Calculated properties

HSE06 on r2SCAN geometries gives an In atom (neighbours O at 2.06, 2.06, 2.11, 2.13 and 2.23 Å; H at 2.11 Å; nearest metal Zn at 3.11 Å; 2.11 Å from the defect) at interstitial H (charge 0; as H on metal; nearest metals In at 2.1 Å, In at 2.7 Å, In at 2.8 Å, Zn at 3.0 Å and In at 3.4 Å) in low-density non-crystalline InGaZnO₄ (mass density 5.53 g/cm³) (remark: a learned potential made the glass; this method's Ga and In couplings were 30 to 70% too small in two measured radicals; the isotropic part lacks core polarization; this form is never the stable one in HSE06) a ¹¹⁵In isotropic hyperfine coupling constant of -247 MHz, a principal hyperfine parameter A_ii of ¹¹⁵In (smallest in magnitude) of -223 MHz, an A_mid(¹¹⁵In) (hyperfine principal value of intermediate magnitude) of -257 MHz and a ¹¹⁵In HFCC (largest-magnitude principal component) of -262 MHz.